According to r2SCAN + T-matrix and Boltzmann transport, a silver substitutional on silicon in 4H-silicon carbide (4H polytype, hexagonal (h) Si site, neutral, 3 unpaired electrons, 1e20 defects/cm³, averaged over directions) (remark: this method missed its lab check; leaves out scattering by the defect's spin or reorientation) has a lattice thermal conductivity at 300 K (free paths limited by boundaries to 20 nm) of 25.0 W/(m K), a lattice thermal conductivity at 300 K (free paths limited by boundaries to 100 nm) of 52.7 W/(m K) and a lattice thermal conductivity at 300 K (free paths limited by boundaries to 1000 nm) of 85.2 W/(m K).